DFT results

DFT-PBEsol predicts that TaPt3 in No. 221 has a B_0 of 290 GPa.
PET-OMat-S (machine-learned potential) gives CdZn2Te3 in P31m a B_0 of 39 GPa.
HSE12s gives Pb3CGe2 in No. 119 a B_0 of 54 GPa.
PET-OMat-S (machine-learned potential) gives TiW2MoSi8 in No. 47 a B_0 of 188 GPa.
DFT-PBEsol gives KTaN2 in No. 122 a B_0 of 57 GPa.
MACE-MPA-0+D3(BJ) (machine-learned potential) gives Al4CSO3 in No. 36 a B_0 of 124 GPa.
DFT (LDA) predicts that BeSiSb2 in I-42d has a B_0 of 66 GPa.
DFT-PBEsol gives Hf2Nb2Zn in No. 139 a B_0 of 135 GPa.
DFT (r2SCAN) predicts that CdAlSbTe in No. 160 has a B_0 of 48 GPa.
hybrid DFT (HSE06) predicts that ZrIr2Zn in P4/mmm has a B_0 of 221 GPa.
DFT (r2SCAN) gives monoclinic wolframite ScNbO4 a B_0 of 179 GPa.
DFT-PBEsol gives SrCaLi2P2 in P-3m1 a B_0 of 50 GPa.
SevenNet-l3i5 (machine-learned potential) gives Pd3O8 in No. 148 a B_0 of 92 GPa.
DFT-PBEsol gives Ti3MoCN3 in No. 25 a B_0 of 307 GPa.
DFT (r2SCAN) gives Ca2BiI in No. 166 a B_0 of 26 GPa.
DFT-PBEsol gives Ta4SiC2Sb in No. 187 a B_0 of 217 GPa.
SevenNet-l3i5 (machine-learned potential) predicts that Ba2PdPtTe2 in No. 7 has a B_0 of 60 GPa.
DFT-PBEsol gives TaNb2Pt3 in No. 123 a B_0 of 262 GPa.
r2SCAN+D3(BJ) gives BiSb3S4Te2 in No. 6 a B_0 of 27 GPa.
hybrid DFT (HSE06) gives CsSnGaF6 in No. 1 a B_0 of 17 GPa.
PET-OMat-S (machine-learned potential) predicts that AgSn2Sb in No. 166 has a B_0 of 44 GPa.
DFT-PBEsol gives SrCuInS3 in Cmcm a B_0 of 59 GPa.
hybrid DFT (HSE06) predicts that Hf4CN3 in No. 47 has a B_0 of 275 GPa.
DFT-PBEsol predicts that SnPb4Se2Te3 in R3m has a B_0 of 48 GPa.
optB88-vdW gives Sn2Se3 in R-3m a B_0 of 36 GPa.
DFT-PBEsol gives BaSrTe2 in No. 160 a B_0 of 33 GPa.
DFT-PBEsol gives AgCuAlGaTe4 in No. 82 a B_0 of 53 GPa.
DFT-PBEsol gives La2Mn4AlGa3C2 in No. 107 a B_0 of 145 GPa.
PET-OMAD-S (machine-learned potential) predicts that MgPtAgIn in No. 216 has a B_0 of 108 GPa.
DFT-PBEsol gives Au2Sn3In in No. 187 a B_0 of 59 GPa.
PET-OMAD-S (machine-learned potential) gives CaMg2NBi in No. 123 a B_0 of 71 GPa.
DFT (r2SCAN) predicts that BaRh2O6 in No. 162 has a B_0 of 94 GPa.